When a Sc–vacancy defect pair (Sc(Al)–V(N)) in wurtzite aluminum nitride in P6_3mc, #186 (charge +1, atom: Al with 3 N at 1.85 to 1.88 Å, 1.9 Å from the defect) is calculated with HSE06 ΔSCF on r2SCAN geometries (remark: such values missed their lab check, which had only other elements), the core-level Al 2p binding-energy shift (relative to the perfect crystal) is 0.68 eV.